Simulation summary

According to r2SCAN, CoTa3S6 (cobalt tantalum sulfide) (P6322) (remark: the magnetic order is undecided) has a largest site-resolved magnetic moment of 2.08 μ_B, a J_s of 0.00 T, a Fermi-level spin polarization magnitude of 0.00 % and a magnetic energy difference ΔE = E_other − E_FM (lowest-energy other order) of -4 meV per magnetic atom.